crystal & system & method & remark & vacancy-hop activation energy relative to W self-diffusion (migration barrier difference minus binding energy) [eV] \\
\hline
substitutional Zn on the W site in amorphous Ni$_{55}$W$_{45}$ & mean over sites & r2SCAN meta-GGA & this method missed its lab check; a learned potential made the glass; only 1 site gave a value; sites were chosen for an easy hop of the host's atom & -0.87 \\
substitutional Ag on the W site in amorphous Ni$_{55}$W$_{45}$ & mean over sites & r2SCAN meta-GGA & this method missed its lab check; a learned potential made the glass; only 1 site gave a value; sites were chosen for an easy hop of the host's atom & -1.01 \\